At the rev-vdW-DF2//r²SCAN+rVV10 level, the reaction Mo(CO)6 → MoC6O6(NH2)* (in which the surface's Si-N bond parts, with what it took from the surface in brackets) at a full inhibitor layer of octylphosphonic acid (bound by OctPO3H2 + NH2* → PC8H18O3* + NH3; 4.3 per nm²) on amorphous Si3N4 with surface densities of 4.3 NH2 and 4.3 NH per nm² (1.16 nm² supercell) (remark: not checked against measurements; from a constrained structure, not a true saddle; its edge-sharing tetrahedra may be unusually reactive; one patch of a glass that a learned potential made; other bonds change too; the slab has a lower form) shows a transition-state energy (relative to the separated reactants) of 8.00 eV, an activation barrier (from the adsorbed state) of 8.39 eV and a shift of the transition-state energy by the inhibitor (inhibited less uninhibited surface, each at its best site) of 6.97 eV.
At the rev-vdW-DF2//r²SCAN+rVV10 level, the reaction [C2H5O]* + MoCl5 → Cl* + [C2H5O]MoCl4 at a full inhibitor layer of ethanol (bound by EtOH → C2H5O* + H*; 5.1 per nm²) on bare TiSi2 (C54) (001) (1.57 nm² supercell) (remark: not checked against measurements; the slab has a lower form) shows a reaction energy (from the separated reactants to the adsorbed products) of -1.35 eV.
According to transition-state theory on optB88-vdW//r²SCAN+rVV10, the reaction Si(NCO)4 → Si(NCO)3* + NCO* on clean (0001) surface of ruthenium (cell footprint 1.01 nm², gas pressure set to 10 Pa) (remark: r2SCAN+rVV10 missed its lab check on sticking probabilities; a lower path may exist; the product can fall back, so it assumes a further step that takes 1 s) has a log10 of the net rate per site in s⁻¹, ignoring competing reactions (150 °C) of -2.6, a log10 of the net rate per site in s⁻¹, ignoring competing reactions (250 °C) of -1.8, a log10 of the net rate per site in s⁻¹, ignoring competing reactions (350 °C) of -1.6 and a log10 of the net rate per site in s⁻¹, ignoring competing reactions (450 °C) of -3.4.
At the transition-state theory on r²SCAN+rVV10 level, the reaction O-[C6H11]* + Hf(NMe2)4 → O-Hf(NMe2)3* + [C6H11]NMe2 (Hf(NMe2)4 = tetrakis(dimethylamido)hafnium) at a full inhibitor layer of 3-hexyne (bound by hexyne + H* → C6H11*; 2.7 per nm²) on amorphous MoO3 with 4.1 OH per nm² (a model of molybdenum's native oxide) (1.46 nm² cell, gas at 10 Pa) (remark: not checked against measurements; a higher saddle may lie on the way; a structure isn't fully relaxed; from a constrained structure, not a true saddle; its electronic state is in doubt; one patch of a glass that a learned potential made; other bonds change too; the true top may be higher; with estimated vibrations) shows a log10 of the net rate per site in s⁻¹, ignoring competing reactions (150 °C) of 4.1, a log10 of the net rate per site in s⁻¹, ignoring competing reactions (250 °C) of 4.1 and a log10 of the net rate per site in s⁻¹, ignoring competing reactions (350 °C) of 4.0.
At the transition-state theory on rev-vdW-DF2//r²SCAN+rVV10 level, the reaction Mo(CO)6 → Mo(CO)5* + CO at a full inhibitor layer of trimethoxy(phenyl)silane (bound by SiPh(OMe)3 + H* → SiC8H11O2* + CH4O; 1.8 per nm²), less one molecule per cell, on amorphous Al2O3 with 7.2 OH per nm² (1.11 nm² cell, gas at 10 Pa) (remark: not checked against measurements; one patch of a glass that a learned potential made; the slab has a lower form; with estimated vibrations) shows a log10 of the net rate per site in s⁻¹, ignoring competing reactions (150 °C) of -7.8, a log10 of the net rate per site in s⁻¹, ignoring competing reactions (250 °C) of -6.4 and a log10 of the net rate per site in s⁻¹, ignoring competing reactions (350 °C) of -5.4.
According to r²SCAN+rVV10, the reaction C2H3O2* + N2H4 → AcOH + NHNH2* at a full inhibitor layer of acetic acid (bound by AcOH + OH* → C2H3O2* + H2O; 0.7 per nm²) on methylated a-SiO2 (SiOCH model) with 2.8 Si-CH3 and 1.4 OH per nm² (1.45 nm² supercell) (remark: one patch of a glass that a learned potential made; the slab may have a lower form) has a Bader charge of the reacting Si atom at the transition state of 3.30 e, a Bader charge of the reacting O atom at the transition state of -1.22 e, a Bader charge of the reacting N atom at the transition state of -1.10 e and a Bader charge of the reacting H atom at the transition state of 0.58 e.
According to transition-state theory on ωB97M-V//r²SCAN+rVV10, tetraisopropoxohafnium adsorbed on a full inhibitor layer of aniline (bound by aniline + OH* → C6H6N* + H2O; 4.2 per nm²), less one molecule per cell, on amorphous HfO2 with 6.7 OH per nm² (1.19 nm² cell, gas at 10 Pa) (remark: not checked against measurements; crowded by its periodic images; one patch of a glass that a learned potential made; with estimated vibrations) has a log10 of the equilibrium fractional coverage by the intact molecule, ignoring reactions (250 °C) of -4.7.
According to transition-state theory on rev-vdW-DF2//r²SCAN+rVV10, the reaction Cl* + Hf(MeCp)2Me(OMe) → Me* + Hf(MeCp)2Cl(OMe) (Hf(MeCp)2Me(OMe) = methoxo(methyl)bis(methylcyclopentadienyl)hafnium) on Cl/Si(100)-(2×1) at one Cl per dimer atom (cell footprint 1.18 nm², gas pressure set to 10 Pa) (remark: this method missed its lab check on sticking probabilities; a lower path may exist; the saddle covers only part of the step) has a log10 of the net rate per site in s⁻¹, ignoring competing reactions (150 °C) of -4.8, a log10 of the net rate per site in s⁻¹, ignoring competing reactions (250 °C) of -4.5, a log10 of the net rate per site in s⁻¹, ignoring competing reactions (350 °C) of -4.2 and a log10 of the net rate per site in s⁻¹, ignoring competing reactions (450 °C) of -4.0.
At the optB88-vdW//r²SCAN+rVV10 level, the reaction Hf(MeCp)2Me2 → C14H19Hf* + H* (by C-H scission; Hf(MeCp)2Me2 = dimethylbis(methylcyclopentadienyl)hafnium) at a full inhibitor layer of butanethiol (bound by BuSH → C4H9S* + ½ H2; 6.1 per nm²), less one molecule per cell, on bare Cu(111) (1.48 nm² cell) (remark: not checked against measurements; an unconfirmed saddle) shows a transition-state energy (relative to the separated reactants) of 2.24 eV, an activation barrier (from the adsorbed state) of 3.16 eV and a shift of the transition-state energy by the inhibitor (inhibited less uninhibited surface, each at its best site) of 1.75 eV.
At the transition-state theory on r²SCAN+rVV10 level, the reaction MoCl5 → MoCl4* + Cl* at a full inhibitor layer of butanethiol (bound by BuSH → C4H9S* + ½ H2; 6.1 per nm²) on clean (0001) surface of cobalt (cell footprint 1.47 nm², gas pressure set to 10 Pa) (remark: not checked against measurements; a surface atom is drawn up, over an unknown barrier; from a constrained structure, not a true saddle; the adsorbed precursor is ionized, so this holds only at about one per cell; with estimated vibrations) shows a log10 of the prefactor of the reaction from the adsorbed state in s⁻¹ (400 °C) of 12.1 and a log10 of the rate constant of the reaction from the adsorbed state in s⁻¹ (400 °C) of -7.2.
According to optB88-vdW//r²SCAN+rVV10, the reaction RuCpEt(CO)2 → Ru(C5H5)(CO)2* + Et* (RuCpEt(CO)2 = dicarbonyl(cyclopentadienyl)(ethyl)ruthenium) on clean distorted cubic-phase TaN(100) (1.54 nm² supercell) (remark: not checked against measurements; a structure isn't fully relaxed; its electronic state is in doubt; the ideal slab's distortion is peculiar to this cell) has a reaction energy (from the separated reactants to the adsorbed products, with the surface annealed) of -3.77 eV.
According to transition-state theory on optB88-vdW//r²SCAN+rVV10, the reaction [C3H4F3S]* + MoCl5 → Cl* + [C3H4F3S]MoCl4* at a full inhibitor layer of CF3C2H4SH (bound by CF3C2H4SH → C3H4SF3* + ½ H2; 6.1 per nm²), less one molecule per cell, on clean (110) surface of tungsten (cell footprint 1.48 nm², gas pressure set to 10 Pa) (remark: not checked against measurements; from a constrained structure, not a true saddle; the reference layer relaxed to a lower form; the top may be a constrained point on the way into the layer; with estimated vibrations) has a Arrhenius activation energy of the reaction from the adsorbed state (400 °C) of 1.23 eV, a log10 of the rate constant of the reaction from the adsorbed state in s⁻¹ (400 °C) of 2.5, a log10 of the reverse rate constant in s⁻¹ (400 °C) of -12.3 and a log10 of the reaction probability per collision (400 °C) of -10.6.